Computed values

DFT (r2SCAN) run on the Σ3 (771)/(113)[1-10] asymmetric tilt grain boundary in fcc Ir (remark: this method missed its lab check) finished: specific grain boundary energy = 1.016 J m⁻², excess volume per unit area = 0.19 Å
DFT (PBEsol) run on bcc W Σ25(430)[001] symmetrical tilt grain boundary (remark: the same calculation in r2SCAN missed its lab check) finished: interfacial energy of the grain boundary = 2.070 J m⁻²
DFT (PBEsol) run on Σ73 (661)[1-10] symmetric tilt grain boundary in fcc Cu (remark: the same calculation in r2SCAN missed its lab check) finished: interfacial energy of the grain boundary = 0.726 J m⁻²
DFT (PBEsol) run on the Σ31 (651)[-111] symmetric tilt grain boundary in fcc Rh (remark: the same calculation in r2SCAN missed its lab check) finished: interfacial energy of the grain boundary = 1.570 J m⁻²